DFT results

| crystal | system | functional | remark | electron-impact ionization rate coefficient (Maxwellian electrons, kT = 2 eV) [m³/s] | electron-impact ionization rate coefficient (Maxwellian electrons, kT = 3 eV) [m³/s] | electron-impact ionization rate coefficient (Maxwellian electrons, kT = 5 eV) [m³/s] | electron-impact ionization rate coefficient (Maxwellian electrons, kT = 10 eV) [m³/s] |
|---|---|---|---|---|---|---|---|
| gaseous SrMe2 | name: dimethylstrontium | binary-encounter-Bethe (BEB) theory on Hartree-Fock orbitals with an ωB97M-V threshold | not checked against measurements | 1.4e-15 | 7.3e-15 | 3.2e-14 | 1.2e-13 |